Substitutional C on the Al site complexed with substitutional La on the Al site in alpha-aluminium oxide (charge 0, spin 1/2, about C1 symmetry, nucleus: O with 3 Al at 1.79 to 1.84 Å, 2.45 Å from the atom with the most spin) was studied in HSE06, where its local p-channel spin population (PAW-sphere projection) equals 0.024 electrons.

Substitutional Sc on the Hf site complexed with substitutional Si on the Hf site in HZO [Pc] (polar orthorhombic phase, Hf and Zr in alternate (001) planes, charge 0, spin 1/2, about C1 symmetry, nucleus: O with 1 Si at 1.88 Å, 1 Hf at 2.10 Å and 1 Zr at 2.24 Å, 2.21 Å from the atom with the most spin) was studied in HSE06 (remark: a lower, rearranged state exists), where its local p-channel spin population (PAW-sphere projection) equals 0.213 electrons.

An interstitial Ir atom in monoclinic hafnium dioxide (charge 0, spin 1/2, about C1 symmetry, nucleus: O with 1 Ir at 2.07 Å and 3 Hf at 2.15 to 2.20 Å, 2.07 Å from the atom with the most spin) was studied in HSE06 (remark: this charge is never the stable one), where its local p-channel spin population (PAW-sphere projection) equals -0.002 electrons.

Substitutional F on the O site complexed with substitutional Mg on the Ga site in monoclinic gallia (charge +1, spin 1/2, on the O site with 3 Ga at a mean 1.91 Å and the Ga site with 6 O at a mean 2.00 Å, about C1 symmetry, nucleus: O with 2 Ga at 1.82 Å and 1 Mg at 1.96 Å, 2.84 Å from the atom with the most spin) was studied in HSE06, where its local p-channel spin population (PAW-sphere projection) equals 0.028 electrons.

Substitutional Te on the O site in zinc(II) oxide (charge +1, spin 1/2, about C1 symmetry, nucleus: O with 4 Zn at 1.94 to 2.00 Å, 3.21 Å from the atom with the most spin) was studied in HSE06, where its local p-channel spin population (PAW-sphere projection) equals 0.051 electrons.

Within HSE06, substitutional Al on the Ga site complexed with substitutional Mn on the Ga site in gallium(III) nitride (charge -1, spin 5/2, about C1 symmetry, nucleus: N with 3 Ga at 1.90 to 1.91 Å and 1 Mn at 2.08 Å, 2.08 Å from the atom with the most spin) is found to have a local p-channel spin population (PAW-sphere projection) of 0.015 electrons.

Substitutional Sc on the Al site complexed with a N vacancy in aluminum nitride (charge +2, spin 1/2, about Cs symmetry, nucleus: N with 4 Al at 1.82 to 1.91 Å, 4.71 Å from the atom with the most spin, mean of 2 alike) was studied in HSE06, where its local p-channel spin population (PAW-sphere projection) equals 0.016 electrons.

Hf on Zr's site next to La on Zr's site in monoclinic ZrO2 [P21/c] (charge 0, spin 1/2, about C1 symmetry, nucleus: O with 1 Hf at 2.04 Å, 1 O at 2.11 Å, 1 Zr at 2.12 Å and 1 La at 2.38 Å, with the most spin) was studied in HSE06 (remark: a lower, rearranged state exists), where its local p-channel spin population (PAW-sphere projection) equals 0.415 electrons.